DFT results

compound; space group; method; result
Fe4Nb2O9; Cc; r2SCAN+U; "effective hole mass along a direction 5° from the a axis 14 mₑ; hole mass along the b-axis 19 mₑ; m_h* (5° from c*) 41 mₑ"
In4Ti3Br12; Cm; r2SCAN+U+rVV10; hole mass along the b-axis 6.0 mₑ
CsLiCuBr4; #2; r2SCAN+rVV10; "hole effective mass along a direction 20° from [1−10] 2.9 mₑ; hole effective mass along a direction 14° from [110] 4.3 mₑ; m_h* (15° from c*) 21 mₑ"
Ba3SbP; P21/c; r2SCAN+rVV10; "hole mass parallel to the c-axis 1.2 mₑ; hole mass along the b-axis 1.5 mₑ; hole effective mass perpendicular to the bc plane 13 mₑ"
Fe2Ti3Sn(PO4)6; #1; r2SCAN+U; "hole effective mass along a direction 11° from [111] 30 mₑ; hole effective mass along a direction 6° from [01−1] 49 mₑ"
YAgSe2; Cm; DFT (r2SCAN); "hole mass parallel to the c-axis 0.29 mₑ; hole mass along the b-axis 0.39 mₑ; hole effective mass perpendicular to the bc plane 9.6 mₑ"
CsAc2(IO6)(O2); P2/m; DFT (r2SCAN); "hole mass along the b-axis 1.2 mₑ; effective hole mass parallel to a 2.2 mₑ"
Ba3(BH4)3(BO3); #36; DFT (r2SCAN); "hole mass parallel to the c-axis 3.6 mₑ; effective hole mass parallel to a 3.7 mₑ; hole mass along the b-axis 4.2 mₑ"
Al(HPO4)(H2PO4)·4H2O; P21; r2SCAN+rVV10; "hole mass parallel to the c-axis 5.7 mₑ; hole mass along the b-axis 30 mₑ"
RbAgCdS2; #67; r2SCAN+rVV10; "hole mass along the b-axis 0.56 mₑ; effective hole mass parallel to a 1.2 mₑ; hole mass parallel to the c-axis 2.6 mₑ"
Gd3YAl4O12; Pm; DFT (r2SCAN); "m_h* (16° from c*) 2.5 mₑ; hole mass along the b-axis 3.5 mₑ; effective hole mass along a direction 16° from the a axis 4.3 mₑ"
RbPrIn2Br6; #146; r2SCAN+rVV10; "hole effective mass in the ab plane 2.1 mₑ; hole mass parallel to the c-axis 20 mₑ"